DFT results

Al6 Au1 Si2 [P-62m, no. 189] by rVV10 → formation enthalpy 0.0 eV/atom
Au1 C1 Zr2 [P6_3/mmc, no. 194] by PET-OMAD-S (machine-learned potential) → formation enthalpy -0.8 eV/atom
Al3 Co2 Pd1 [P4/mmm, no. 123] by MACE-MPA-0 (machine-learned potential) → formation enthalpy -0.7 eV/atom
GaAs [P63/mmc] by HSE06 (remark: doubtful: it includes the strain energy of another functional's geometry) → formation enthalpy 0.0 eV/atom [observed: GaAs (F-43m): formation enthalpy = -71 kJ/mol (298 K)]
Ag1 Al3 P2 Te2 [P-4m2, no. 115] by r2SCAN → formation enthalpy -0.5 eV/atom
Ca2La4Pb2ON [I4/mmm] by HSE06 → formation enthalpy -1.3 eV/atom
Au3 Na1 Te4 Zr1 [P-43m, no. 215] by SCAN (remark: doubtful: it includes the strain energy of another functional's geometry) → formation enthalpy -0.6 eV/atom
RhAlI6 [C2] by rVV10 → formation enthalpy -0.8 eV/atom